{"compound": "sublimation In2(mmp)2(Me)4(s) → In2(mmp)2(Me)4(g)", "system": "molecular crystal, space group P21/c, 2 formula units per primitive cell", "method": "r2SCAN-D4//rev-vdW-DF2", "remark": "the same calculation in rev-vdW-DF2 missed its lab check on differences between like compounds", "ΔH_subl at T = 298 K [kJ/mol]": 106.1}